[HSE06-D3(BJ)//r²SCAN+rVV10 with a ωB97M-V cluster correction] α-cristobalite SiO2(101) with 4.9 single silanols per nm², etch step (*O)SiF(CH3)2 + HF(g) + H2O(g) → *OH + H2O(g) + SiF2(CH3)2(g) (HF breaking the last Si-O back bond, with H2O as the proton's relay), 1.63 nm² cell (remark: not checked against measurements): ΔE_ads of the co-adsorbed reactant pair (negative if favorable) = -1.26 eV, ΣE(isolated products) − ΣE(isolated reactants) = 0.04 eV, reaction energy ΔE_r (free reactants to adsorbed products, desorption excluded) = -1.20 eV, ΔE_des for removal of both gas-phase products = 1.24 eV